Calculated properties

Zr3V3C (Fd-3m), dilute Cu solute by r2SCAN (remark: it replaces V; with a chemical potential of 0.0 eV for the replaced atom) => enthalpy of solution from the pure element -0.49 eV
HfTi3N4 (Pm-3m, #221), dilute-limit Pt incorporation by r2SCAN (remark: it replaces N; with a chemical potential of -2.92 eV for the replaced atom) => enthalpy of solution from the pure element 1.85 eV
CrB-type manganese monoboride, dilute-limit Ga incorporation by r2SCAN (remark: it replaces Mn; with a chemical potential of -0.82 eV for the replaced atom) => enthalpy of solution from the pure element 1.78 eV
Zr3Al3C5 (P63/mmc), dilute Cu solute by r2SCAN (remark: it replaces Al; with a chemical potential of -0.5 eV for the replaced atom) => enthalpy of solution from the pure element 1.38 eV
tetrapalladium sulfide (Pd4S) (P-421c, #114), dilute O_S by r2SCAN (remark: with a chemical potential of -1.09 eV for the replaced atom) => enthalpy of solution from the pure element 0.68 eV
vasilite (Pd16S7), dilute-limit W incorporation by r2SCAN (remark: it replaces Pd; with a chemical potential of -0.08 eV for the replaced atom) => enthalpy of solution from the pure element 0.37 eV
λ-WFe2, dilute-limit Nb incorporation by r2SCAN (remark: it replaces W; with a chemical potential of 0.0 eV for the replaced atom) => enthalpy of solution from the pure element -0.48 eV
ZrSnTe (P4/nmm), dilute Ru solute by r2SCAN (remark: it replaces Sn; with a chemical potential of -0.2 eV for the replaced atom) => enthalpy of solution from the pure element 0.52 eV